Task: estimate the PET-OMat-S (machine-learned potential) result for monoclinic MgHgGeSe4 (C2, monoclinic).
Answer: energy of mixing ΔE_mix (reference states: Hg2GeSe4 and Mg2GeSe4, both in space group I-4) -0.821 meV/atom